DFT results

Formula	System	Method	Remark	Maximum penetration depth of Xe below the topmost surface atom (negative if above it) [Å]	Smallest projectile–Pt internuclear distance during the collision [Å]	Largest recoil energy imparted to any one platinum atom of the target [eV]
bare Pt(111) slab	one impact of a neutral 4 eV Xe atom, angle to normal: 45°, impact parameters: 1.34 Å and 1.03 Å (two top-layer Pt atoms), slab temperature: 0 K	r2SCAN molecular dynamics	one trajectory, not a mean	-1.90	2.39	0.47